DFT (r2SCAN) gives TbZn3 (Pnma, #62) a shear elastic modulus of 43.2 GPa, a Young's modulus E of 110 GPa, a Poisson's ratio of 0.27, a crystallographic density D_x of 8.17 g/cm3, a bulk modulus B of 80.7 GPa and a universal anisotropy of 0.47. DFT (r2SCAN) gives W3Pt11 (Amm2, #38) a shear elastic modulus of 97.3 GPa, a Young's modulus E of 263 GPa, a Poisson's ratio of 0.35, a crystallographic density D_x of 21 g/cm3, a bulk modulus B of 299 GPa and a universal anisotropy of 0.55. DFT (r2SCAN) predicts that Ru2ZnP (Cmcm, #63) has a shear elastic modulus of 79.6 GPa, a Young's modulus E of 212 GPa, a Poisson's ratio of 0.33, a crystallographic density D_x of 9.18 g/cm3, a bulk modulus B of 205 GPa and a universal anisotropy of 0.62. DFT (r2SCAN) gives LaMg2AuGa (I4mm, #107) a shear elastic modulus of 23.6 GPa, a Young's modulus E of 63.1 GPa, a Poisson's ratio of 0.34, a crystallographic density D_x of 6.55 g/cm3, a bulk modulus B of 65.0 GPa and a universal anisotropy of 0.54. DFT (r2SCAN) predicts that BaPdGa6 (P4/mmm, #123) has a shear elastic modulus of 33.8 GPa, a Young's modulus E of 87.1 GPa, a Poisson's ratio of 0.29, a crystallographic density D_x of 6.80 g/cm3, a bulk modulus B of 67.9 GPa and a universal anisotropy of 0.12. DFT (r2SCAN) predicts that NbCr4Al (F-43m, #216) has a shear elastic modulus of 99.6 GPa, a Young's modulus E of 260 GPa, a Poisson's ratio of 0.31, a crystallographic density D_x of 6.91 g/cm3, a bulk modulus B of 223 GPa and a universal anisotropy of 0.07. DFT (r2SCAN) predicts that Ag2CuAlO4 (P2/m) has a shear elastic modulus of 52.8 GPa, a Young's modulus E of 143 GPa, a Poisson's ratio of 0.35, a crystallographic density D_x of 6.78 g/cm3, a bulk modulus B of 159 GPa and a universal anisotropy of 6.8. DFT (r2SCAN) predicts that Mg3Pt2Ag (P4/mmm, #123) has a shear elastic modulus of 44.3 GPa, a Young's modulus E of 116 GPa, a Poisson's ratio of 0.31, a crystallographic density D_x of 9.68 g/cm3, a bulk modulus B of 101 GPa and a universal anisotropy of 1.9. DFT (r2SCAN) predicts that Sc3Cu2Al7 (R-3m, #166) has a shear elastic modulus of 75.9 GPa, a Young's modulus E of 183 GPa, a Poisson's ratio of 0.20, a crystallographic density D_x of 3.72 g/cm3, a bulk modulus B of 102 GPa and a universal anisotropy of 0.01. DFT (r2SCAN) gives Nb3VS6 (P6322, #182) a shear elastic modulus of 75.3 GPa, a Young's modulus E of 180 GPa, a Poisson's ratio of 0.19, a crystallographic density D_x of 4.87 g/cm3, a bulk modulus B of 97.1 GPa and a universal anisotropy of 0.06. DFT (r2SCAN) gives MgIr2O6 (P321, #150) a shear elastic modulus of 115 GPa, a Young's modulus E of 296 GPa, a Poisson's ratio of 0.28, a crystallographic density D_x of 9.14 g/cm3, a bulk modulus B of 227 GPa and a universal anisotropy of 0.85. DFT (r2SCAN) gives ScIrZn (Cmcm, #63) a shear elastic modulus of 54.6 GPa, a Young's modulus E of 145 GPa, a Poisson's ratio of 0.33, a crystallographic density D_x of 10 g/cm3, a bulk modulus B of 141 GPa and a universal anisotropy of 0.23. DFT (r2SCAN) predicts that Ca2ScInO5 (Cmc21, #36) has a shear elastic modulus of 37.0 GPa, a Young's modulus E of 96.6 GPa, a Poisson's ratio of 0.30, a crystallographic density D_x of 4.38 g/cm3, a bulk modulus B of 57.5 GPa and a universal anisotropy of 3.5. r²SCAN+U gives barium iron tantalate (Fm-3m, #225) a shear elastic modulus of 94.6 GPa, a Young's modulus E of 239 GPa, a Poisson's ratio of 0.26, a crystallographic density D_x of 7.54 g/cm3, a bulk modulus B of 168 GPa and a universal anisotropy of 0.21. DFT (r2SCAN) gives Ge5Si11 (Cm, #8) a shear elastic modulus of 65.3 GPa, a Young's modulus E of 157 GPa, a Poisson's ratio of 0.21, a crystallographic density D_x of 3.34 g/cm3, a bulk modulus B of 89.1 GPa and a universal anisotropy of 0.24. DFT (r2SCAN) gives SrIn3Al (I4mm, #107) a shear elastic modulus of 17.8 GPa, a Young's modulus E of 47.2 GPa, a Poisson's ratio of 0.33, a crystallographic density D_x of 5.61 g/cm3, a bulk modulus B of 45.4 GPa and a universal anisotropy of 1.2. DFT (r2SCAN) gives EuFe4Sb12 (Im-3, #204) a shear elastic modulus of 56.5 GPa, a Young's modulus E of 135 GPa, a Poisson's ratio of 0.19, a crystallographic density D_x of 7.83 g/cm3, a bulk modulus B of 73.4 GPa and a universal anisotropy of 0.32. DFT (r2SCAN) gives Ta2NbMo8 (C2/m) a shear elastic modulus of 109 GPa, a Young's modulus E of 286 GPa, a Poisson's ratio of 0.31, a crystallographic density D_x of 11.4 g/cm3, a bulk modulus B of 252 GPa and a universal anisotropy of 0.30. r²SCAN+rVV10 predicts that La6AuTe2 (P-62m, #189) has a shear elastic modulus of 27.5 GPa, a Young's modulus E of 69.3 GPa, a Poisson's ratio of 0.26, a crystallographic density D_x of 7.52 g/cm3, a bulk modulus B of 48.5 GPa and a universal anisotropy of 0.19. DFT (r2SCAN) gives Nb2CoPt5 (Amm2, #38) a shear elastic modulus of 104 GPa, a Young's modulus E of 275 GPa, a Poisson's ratio of 0.32, a crystallographic density D_x of 16.6 g/cm3, a bulk modulus B of 255 GPa and a universal anisotropy of 0.20. DFT (r2SCAN) gives HfGe (Cmcm, #63) a shear elastic modulus of 66.9 GPa, a Young's modulus E of 172 GPa, a Poisson's ratio of 0.29, a crystallographic density D_x of 11.5 g/cm3, a bulk modulus B of 136 GPa and a universal anisotropy of 1.3. r²SCAN+rVV10 predicts that C12H14Cl2N2Sn (P21/c, #14) has a shear elastic modulus of 9.5 GPa, a Young's modulus E of 24.2 GPa, a Poisson's ratio of 0.27, a crystallographic density D_x of 1.87 g/cm3, a bulk modulus B of 11.8 GPa and a universal anisotropy of 8.4. DFT (r2SCAN) predicts that MgPd6Zn (P4/mmm, #123) has a shear elastic modulus of 38.5 GPa, a Young's modulus E of 107 GPa, a Poisson's ratio of 0.39, a crystallographic density D_x of 10.2 g/cm3, a bulk modulus B of 156 GPa and a universal anisotropy of 2.3. DFT (r2SCAN) predicts that La3Mg4Rh4 (Immm) has a shear elastic modulus of 22.7 GPa, a Young's modulus E of 61.9 GPa, a Poisson's ratio of 0.36, a crystallographic density D_x of 6.47 g/cm3, a bulk modulus B of 74.7 GPa and a universal anisotropy of 0.73.